Sb_5/Si(100)-p(2×2), clean, asymmetric dimers, minimum-energy configuration found, non-reacted with the surface
functional: r²SCAN+rVV10
remark: this method missed its lab check
binding energy per atom against free atoms (positive if bound): 3.42 eV
energy to split into adsorbed clusters of 3 and 2 atoms: -0.36 eV

Si dangling bond back-bonded to three C atoms near the Al₂O₃/4H-SiC(0001) interface, 0.9 Å into the 4H-SiC from interface 1, the Si face, (0001), of 4H-SiC against Al2O3, total charge -1, reaction: among the atoms of Si-H + H in a bond of the channel, a step that breaks C-H, Si-H, O-Al and Al-O and forms Si-C, Si-H, O-Al, Al-O, Al-H, Al-O, O-Al and Al-H
functional: HSE06 + transition-state theory with a kT/h prefactor
remark: one path at one site in one model; a more direct path may be much lower; more than one step, with one saddle converged; not checked against measurements
log10 of the zero-point-corrected forward rate per second (at 125 °C): 2.3
log10 of the zero-point-corrected forward rate per second (at 400 °C): 6.9
log10 of the zero-point-corrected reverse rate per second (at 125 °C): -30.1
log10 of the zero-point-corrected reverse rate per second (at 400 °C): -12.3

bare bixbyite Y2O3(111), reaction Y* + TiF4(g) → [1 Ti in Y's place, with 1 F adsorbed]* + YF3(g) at a top Y atom (originally bonded to 5 O), 1.94 nm² cell
functional: r²SCAN+rVV10
remark: not checked against measurements
reaction energy of the conversion: -0.49 eV

gaseous ZrF4(CO), name: carbonyltetrafluorozirconium
functional: binary-encounter-Bethe (BEB) theory on G0W0 levels//ωB97X-D3(BJ)
remark: not checked against measurements
total electron-impact ionization cross section at 200 eV: 10.1 Å²
total electron-impact ionization cross section at 500 eV: 6.64 Å²
total electron-impact ionization cross section at 1000 eV: 4.22 Å²